Calculated properties

crystal & symmetry & system & theory & remark & formation enthalpy [eV] \\
\hline
monoclinic Sr2Sc2O5 & C2/m, monoclinic & neutral O monovacancy (VO) (3-fold site), 36 atoms per supercell, pure elements as reference & PBEsol & - & 6.49 \\
orthorhombic Ca3Pt3Cu & Cmcm, orthorhombic & neutral Ca monovacancy (VCa) (14-fold site), 42 atoms per supercell, pure elements as reference & PET-OMAD-S (machine-learned potential) & - & 2.97 \\
trigonal ZrNb2MoS8 & P3m1, trigonal & neutral S monovacancy (VS) (site 6 of 8), 36 atoms per supercell, pure elements as reference & PET-OMat-S (machine-learned potential) & doubtful: it includes the strain energy of another functional's geometry & 2.88 \\
triclinic ordered Zr0.5Ti0.5VSi4 & P1, triclinic & neutral N in an interstitial position (N(i)), 36 atoms per supercell, pure elements as reference & mBEEF & doubtful: it includes the strain energy of another functional's geometry & 0.20 \\